formula & system & theory & remark & result \\
\hline
reaction AlH(CH$_{3}$)$_{2}$* → AlH(CH$_{3}$)* + CH$_{3}$* on Al/Rh-terminated RhAl(110) precovered with 3.0 PF$_{3}$ per nm² & surface cell area 1.01 nm² & RPBE//rev-vdW-DF2 & this method puts whole depositions too far uphill; a bond is so stretched that an adsorbate may be little more than its pieces & reaction energy (each species adsorbed separately) -0.35 eV \\
Ru(10$\bar{1}$0) with 1.1 Cl/nm² on the terrace & etch step *RuO + *Cl → RuOCl(g) (the Ru is an adatom, and takes Cl from the terrace), 0.92 nm² surface cell & rev-vdW-DF2//r2SCAN+rVV10 & not checked against measurements; its electronic state is in doubt; r2SCAN+rVV10's magnetism here may be an artefact & reaction energy (to the adsorbed products, before desorption) 0.00 eV; reaction energy (to the adsorbed product in its lowest form found) -0.40 eV \\